First-principles data

## Si vacancy near the SiO2/4H-SiC(1-100) interface, in 4H-SiC, 5.6 Å from interface 2, site coordinated by 4 C
HSE06 results
remark: one site in one model; the defect moves or rebonds away from this site; this method missed its lab check
C-13 Fermi contact hyperfine constant A_iso of the most spin-polarized atom, charge state 0: 62.3 MHz